DFT results

A neutral cobalt-on-aluminum antisite in Al1 Co2 Zr2 in P4/mbm (30-atom cell) was studied in HSEsol, where its average DOS within approximately ±0.4 eV of the Fermi level equals 0.449 states/eV per atom, its spin polarisation of the electronic states near the Fermi level equals 16.38 %, its total spin magnetic moment of the cell equals 12.22 μ_B and its highest spin magnetic moment among all atomic sites equals 1.948 μ_B.
Within r²SCAN, Ag1 Pd2 W1 in P4/mmm is found to have an average DOS within approximately ±0.4 eV of the Fermi level of 0.519 states/eV per atom.
the Ag2 Ca1 S2(11-20) surface in P-3m1 (10.3 Å film) was studied in HISS, where its theoretical band gap equals 2.40 eV.
Within HSE, a neutral Pd vacancy (next to 2 Au and 10 Pd) in Pd8Au in I4/mmm (27-atom cell) is found to have an average DOS within approximately ±0.4 eV of the Fermi level of 1.140 states/eV per atom.
Hf3SiC in Cmcm was studied in GGA-PBEsol, where its average DOS within approximately ±0.4 eV of the Fermi level equals 0.527 states/eV per atom.
Nitrogen-site carbon (next to 4 Sc and 2 Zr) in N4 Sc3 Zr1 in Cmmm (1 in 16) was studied in GGA-PBEsol, where its substitution energy equals 2.69 eV.
Oxygen-site hydrogen (4-fold site) in Ca1 Cu2 O3 in Pmmn (16.7% H) was studied in HSE, where its average DOS within approximately ±0.4 eV of the Fermi level equals 0.145 states/eV per atom.
The neutral germanium vacancy (next to 1 Si and 3 Sn) in Ge2 Si7 Sn5 in Cm (42-atom cell) was studied in DFT-LDA, where its theoretical electronic gap between occupied and empty levels equals 0.000 eV.